{"formula": "Y(NO3)3", "sg": "P21/c", "xc": "DFT-r2SCAN", "computed VBM–CBM gap [eV]": 3.92}